the reaction CCCCC* → CCC* + C2* on Al/Co-terminated CoAl(110)
functional: rev-vdW-DF2
remark: not checked against measurements; the program warned about an electronic state
reaction energy (each species adsorbed separately): 0.12 eV

amorphous oxide with a metal composition of In:Ga:Zn = 1:4:1, O atom (bonded to 1 In, 1 Ga and 1 Zn at 1.84 to 2.01 Å), defect-free, melt-quenched sample 1
functional: LAK on r2SCAN geometries
remark: such values missed their lab check; a learned potential made the glass
quadrupole coupling C_Q of ¹⁷O: 5.04 MHz